Calculated properties

Calculations on La$_2$Y$_2$CSb$_2$ (I4/mmm, #139) with r2SCAN+rVV10 yield an Y–C nearest-neighbor distance of 2.41 Å, a La–C nearest-neighbor distance of 2.70 Å and an Y–Sb nearest-neighbor distance of 3.27 Å.
Calculations on Sr$_2$LaRh$_4$Sb$_3$ (P$\bar{4}$m2, #115) with r²SCAN yield a Rh–Sb nearest-neighbor distance of 2.59 Å, a La–Rh nearest-neighbor distance of 2.78 Å and a Sr–Rh nearest-neighbor distance of 3.41 Å.
Calculations on SrPu$_2$O$_8$ (C2/m, #12) with r²SCAN yield a Pu–O nearest-neighbor distance of 1.76 Å and a Sr–O nearest-neighbor distance of 2.48 Å.
With r²SCAN, we obtain for TlNbV$_2$O$_8$ (Pnma, #62) a V–O nearest-neighbor distance of 1.61 Å, a Nb–O nearest-neighbor distance of 1.95 Å and a Tl–O nearest-neighbor distance of 2.62 Å.
Calculations on Ac$_3$ScP$_2$N$_6$ (P$\bar{3}$m1, #164) with r²SCAN yield a P–N nearest-neighbor distance of 1.68 Å, a Sc–N nearest-neighbor distance of 2.20 Å and an Ac–N nearest-neighbor distance of 2.68 Å.
With r²SCAN, we obtain for MnPd$_2$Cu (Fm$\bar{3}$m, #225) a Mn–Pd nearest-neighbor distance of 2.63 Å and a Pd–Cu nearest-neighbor distance of 2.63 Å.
With r²SCAN, we obtain for Fr2ThF6 (P-62m) a Th–F nearest-neighbor distance of 2.28 Å and a Fr–F nearest-neighbor distance of 3.04 Å.
With r²SCAN, we obtain for KNaCuP2O7 (P21/c) a P–O nearest-neighbor distance of 1.49 Å, a Cu–O nearest-neighbor distance of 1.93 Å, a Na–O nearest-neighbor distance of 2.28 Å and a K–O nearest-neighbor distance of 2.70 Å.
With r²SCAN, we obtain for Ni$_2$PtSe$_4$ (P$\bar{1}$, #2) a Ni–Se nearest-neighbor distance of 2.33 Å and a Pt–Se nearest-neighbor distance of 2.54 Å.
With r²SCAN, we obtain for SrGa$_2$As$_2$ (P6$_3$/mmc, #194) a closest Ga–Ga contact distance of 2.45 Å, a Ga–As nearest-neighbor distance of 2.54 Å and a Sr–As nearest-neighbor distance of 3.13 Å.
Calculations on Pd$_6$Cu$_5$Al (Cmmm, #65) with r²SCAN yield a Pd–Al nearest-neighbor distance of 2.56 Å and a Pd–Cu nearest-neighbor distance of 2.57 Å.
Calculations on RhCu$_5$Zn$_6$ (Cmmm, #65) with r²SCAN yield a Cu–Zn nearest-neighbor distance of 2.56 Å and a Rh–Zn nearest-neighbor distance of 2.59 Å.
Calculations on Y6Ga2S (P21/c) with r²SCAN yield an Y–S nearest-neighbor distance of 2.70 Å and an Y–Ga nearest-neighbor distance of 2.96 Å.
Calculations on CdNpF$_6$ (R$\bar{3}$, #148) with r²SCAN yield a Np–F nearest-neighbor distance of 2.17 Å and a Cd–F nearest-neighbor distance of 2.22 Å.
Calculations on rubidium perbromate (Pnma, #62) with r²SCAN yield a Br–O nearest-neighbor distance of 1.62 Å and a Rb–O nearest-neighbor distance of 2.95 Å.
Calculations on Ba$_8$SrPd$_4$ (C2/m, #12) with r²SCAN yield a Ba–Pd nearest-neighbor distance of 3.17 Å and a Ba–Sr nearest-neighbor distance of 4.61 Å.
With r²SCAN, we obtain for Er$_4$Pt$_9$Al$_{24}$ (P$\bar{1}$, #2) a Pt–Al nearest-neighbor distance of 2.49 Å and an Er–Al nearest-neighbor distance of 3.05 Å.
With r²SCAN, we obtain for ZrTa$_2$W (P4/mmm, #123) a Ta–W nearest-neighbor distance of 2.78 Å and a Zr–Ta nearest-neighbor distance of 3.02 Å.
Calculations on Tl$_2$BiF$_5$ (Immm, #71) with r²SCAN yield a Bi–F nearest-neighbor distance of 2.26 Å and a Tl–F nearest-neighbor distance of 2.68 Å.
Calculations on Y3MgRh2 (Ibam) with r²SCAN yield a Mg–Rh nearest-neighbor distance of 2.63 Å and an Y–Rh nearest-neighbor distance of 2.81 Å.
Calculations on NbMnPd$_2$ (P4/mmm, #123) with r²SCAN yield a Nb–Mn nearest-neighbor distance of 2.77 Å and a closest Pd–Pd contact distance of 2.77 Å.
Calculations on BaAuScTe2Se (Cmcm) with r2SCAN+rVV10 yield an Au–Se nearest-neighbor distance of 2.64 Å, an Au–Te nearest-neighbor distance of 2.70 Å, a Sc–Se nearest-neighbor distance of 2.89 Å and a Ba–Se nearest-neighbor distance of 3.30 Å.
Calculations on Nb7Zn6 (R-3m) with r²SCAN yield a closest Nb–Nb contact distance of 2.45 Å, a closest Zn–Zn contact distance of 2.49 Å and a Nb–Zn nearest-neighbor distance of 2.66 Å.
Calculations on RbNa$_2$VCl$_6$ (R3, #146) with r2SCAN+U+rVV10 yield a V–Cl nearest-neighbor distance of 2.41 Å, a Na–Cl nearest-neighbor distance of 2.69 Å and a Rb–Cl nearest-neighbor distance of 3.08 Å.